DFT results

An O atom (bonded to 3 In; to 4 In without the defect; 3.20 Å from the defect) at an O vacancy (charge +2; the missing O was bonded to 2 In and 1 Ga; nearest metals In at 2.0 Å, In at 2.2 Å, Ga at 2.3 Å, In at 3.6 Å and Zn at 3.8 Å) in a-In–Ga–Zn–O with cation ratio In:Ga:Zn = 10:1:1 was studied in HSE06 on r2SCAN geometries (remark: such values missed their lab check; a learned potential made the glass; includes a lasting rearrangement of the glass), where its electric quadrupole coupling constant C_Q of the O-17 nucleus equals 4.85 MHz.